First-principles data

Crystal  Space group  Method  Result
zirconium titanium nitride Zr2TiN3  Immm  TPSS  density of states within about 0.2 eV of the Fermi level 0.390 states/eV per atom
magnesium chromate  I4_1/amd  PBEsol  calculated smallest direct gap 1.974 eV